PbUF<sub>7</sub> (P-1) | r2SCAN+rVV10 | mean Bader charge (Pb): 1.66 e | mean Bader charge (U): 3.14 e | mean Bader charge (F): -0.69 e
Mg<sub>6</sub>Rh<sub>2</sub>Pd (P-3m1) | r2SCAN meta-GGA | mean Bader charge (Mg): 1.49 e | mean Bader charge (Rh): -3.51 e | mean Bader charge (Pd): -1.92 e
Ba<sub>4</sub>Ti<sub>2</sub>IrO<sub>10</sub> (Cmce) | r2SCAN shifted to the HSE06 gap | refractive index at long wavelengths: 2.15 | electronic permittivity: 4.60 | refractive index at 589 nm: 2.22 | birefringence at long wavelengths: 0.120 | birefringence at 589 nm: 0.131 | onset of direct absorption at 1 per μm: 2.36 eV
V4MoSe10 (R3m) | r2SCAN+rVV10 | shear modulus: 27.0 GPa | Young's modulus: 67.4 GPa | Poisson ratio: 0.25 | density: 5.87 g/cm³ | hydrostatic bulk modulus: 34.4 GPa | universal anisotropy index: 3.9
C<sub>18</sub>H<sub>16</sub>CoN<sub>6</sub>O<sub>2</sub>S<sub>2</sub> (P-1) | r2SCAN+rVV10 | quadrupole coupling size (O): 8.98 MHz | highest NQR line (O): 2.56 MHz | field gradient Vzz (S): 20.4 ×10²¹ V/m² | field gradient's asymmetry (S): 0.06 | quadrupole coupling size (S): 34.3 MHz | highest NQR line (S): 17.2 MHz
Cr<sub>4</sub>OF<sub>11</sub> (C2) | r2SCAN+U | hole mass (along [10−1]): 39 m_e
B1 NbC | r2SCAN meta-GGA (remark: metallic, and in good metals electrons carry most of the heat) | electronic thermal conductivity by Wiedemann Franz at 300 K: 31 W/(m K) | bulk over shear modulus: 1.46 | longitudinal sound speed: 8.80 km/s | transverse sound speed: 5.27 km/s | mean sound speed: 5.83 km/s | Debye temperature: 774 K | minimum lattice thermal conductivity: 2.1 W/(m K); vs measured: Debye temperature 761 K (NaCl type, calorimetric)
quartz-type BAsO4 (P3121) | r2SCAN shifted to the HSE06 gap | onset of direct absorption at 1 per μm: 6.94 eV | calculated onset above band gap: 0.37 eV | onset of direct absorption at 10 per μm: 7.43 eV | direct absorption at 589 nm: 0.00 per μm | efficiency of an ideal solar cell 0.5 μm thick by direct absorption: 0.0 %